DFT results

Q: What does r2SCAN+D3(BJ) give for C22H14N2 in P21/c (P = 3 GPa)?
A: The largest N–ligand distance in the first coordination shell is 1.010 Å and the relative change in volume ΔV/V0 is -11.91 %.

Task: estimate the r2SCAN+D3(BJ) result for C4H5N2O3P in P21/c (P = 4 GPa).
Answer: largest N–ligand distance in the first coordination shell 1.341 Å and relative change in volume ΔV/V0 -17.37 %

Task: estimate the DFT (PBEsol) result for KCN in Cc (P = 0.5 GPa).
Answer: largest N–ligand distance in the first coordination shell 1.176 Å and relative change in volume ΔV/V0 -2.727 %

Q: What does DFT (r2SCAN) give for anosovite-type Ta3N5 (+0.5% (100) biaxial strain)?
A: The largest N–ligand distance in the first coordination shell is 2.272 Å and the (100) out-of-plane strain is -0.471 %.

Task: estimate the HSE06+D3 result for C22H16N2 in P21/c (P = 2 GPa).
Answer: largest N–ligand distance in the first coordination shell 1.338 Å and relative change in volume ΔV/V0 -12.33 %

Task: estimate the hybrid DFT (HSE06) result for Sc3InAl2N6 in Amm2 (uniaxially strained by +2.4% along [010]).
Answer: largest N–ligand distance in the first coordination shell 2.335 Å and average strain perpendicular to the loading direction -0.583 %

Task: estimate the hybrid DFT (HSE06) result for SbNO in I212121.
Answer: largest N–ligand distance in the first coordination shell 1.917 Å

Task: estimate the DFT (r2SCAN) result for Ga4NP2As in Cm (uniaxially strained by +3% along [001]).
Answer: largest N–ligand distance in the first coordination shell 2.139 Å and average strain perpendicular to the loading direction -0.664 %

Task: estimate the hybrid DFT (HSE06) result for ScIn3AlN5 in Imm2.
Answer: largest N–ligand distance in the first coordination shell 2.154 Å

Task: estimate the HSE06+D3 result for C6H6N4O2 in P-1 (+1.5% (001) biaxial strain).
Answer: largest N–ligand distance in the first coordination shell 1.334 Å and (001) out-of-plane strain -1.748 %

Task: estimate the r2SCAN+D3(BJ) result for C6H4ClN3 in P-1.
Answer: largest N–ligand distance in the first coordination shell 1.397 Å

Task: estimate the DFT (r2SCAN) result for TaNb3As2N2 in Cm (P = 3 GPa).
Answer: largest N–ligand distance in the first coordination shell 2.360 Å and relative change in volume ΔV/V0 -1.294 %

Task: estimate the DFT (r2SCAN) result for CrNi5C2N2 in Cm (P = 6 GPa).
Answer: largest N–ligand distance in the first coordination shell 2.044 Å and relative change in volume ΔV/V0 -2.259 %

Task: estimate the r2SCAN+D3(BJ) result for C8H10N2O3 in Cc (P = 8 GPa).
Answer: largest N–ligand distance in the first coordination shell 1.350 Å and relative change in volume ΔV/V0 -23.95 %

Q: What does hybrid DFT (HSE06) give for Mg2TaN3 in C2/c (uniaxially strained by -1.5% along [010])?
A: The largest N–ligand distance in the first coordination shell is 2.233 Å and the average strain perpendicular to the loading direction is 0.518 %.

Task: estimate the r2SCAN+rVV10 result for C14H24N2NiO15P4 in C2/c (-1% (001) biaxial strain).
Answer: largest N–ligand distance in the first coordination shell 1.347 Å

Q: What does hybrid DFT (HSE06) give for Al5BNP3As2 in Pm (+2% (100) biaxial strain)?
A: The largest N–ligand distance in the first coordination shell is 1.566 Å and the (100) out-of-plane strain is -1.169 %.

Q: What does r2SCAN+D3(BJ) give for C5H12N2S in P21/c?
A: The largest N–ligand distance in the first coordination shell is 1.021 Å.

Task: estimate the HSE06+D3 result for CH4N2S in Pmc21 (at 1 GPa).
Answer: largest N–ligand distance in the first coordination shell 1.016 Å and relative change in volume ΔV/V0 -7.473 %

Q: What does DFT (r2SCAN) give for Ti4N3SO in Cm (-0.8% (001) biaxial strain)?
A: The largest N–ligand distance in the first coordination shell is 2.178 Å and the (001) out-of-plane strain is 0.496 %.

Task: estimate the HSE06+D3 result for C5H5ClIN in P21/m (uniaxially strained by -1.5% along [001]).
Answer: largest N–ligand distance in the first coordination shell 1.047 Å

Task: estimate the rVV10 result for C9H11NO3 in P1.
Answer: largest N–ligand distance in the first coordination shell 1.029 Å

Q: What does r2SCAN+D3(BJ) give for C18H8N4O2 in C2/m (uniaxially strained by -2% along [100])?
A: The largest N–ligand distance in the first coordination shell is 1.358 Å and the average strain perpendicular to the loading direction is 0.855 %.

Q: What does DFT (PBEsol) give for Sc2AlGaN4 in Pm (P = 20 GPa)?
A: The largest N–ligand distance in the first coordination shell is 2.151 Å and the relative change in volume ΔV/V0 is -12.77 %.